[r²SCAN] TiTa14Nb (space group Cmmm): absorption of a small sphere in water (400 to 700 nm) = 19 μm²/μm³, absorption of a small sphere in water (700 to 1350 nm) = 3.4 μm²/μm³